GaAu₂Cu₃ [Cmmm]
functional: DFT-r2SCAN
mean Bader atomic volume of copper: 11.5 Å³
mean Bader atomic volume of gold: 18.4 Å³
mean Bader atomic volume of gallium: 13.3 Å³

NaTlTeBr6 [P-31c]
functional: r2SCAN+rVV10
mean Bader atomic volume of sodium: 9.5 Å³
mean Bader atomic volume of thallium: 32.3 Å³
mean Bader atomic volume of tellurium: 19.8 Å³
mean Bader atomic volume of bromine: 41.0 Å³

Sr2Rh3Zn [R-3m]
functional: DFT-r2SCAN
mean Bader atomic volume of strontium: 16.9 Å³
mean Bader atomic volume of rhodium: 21.7 Å³
mean Bader atomic volume of zinc: 15.3 Å³

Sn₃Pd₄YSr₂ [P4̄m2]
functional: DFT-r2SCAN
mean Bader atomic volume of strontium: 20.1 Å³
mean Bader atomic volume of yttrium: 17.3 Å³
mean Bader atomic volume of palladium: 26.1 Å³
mean Bader atomic volume of tin: 26.1 Å³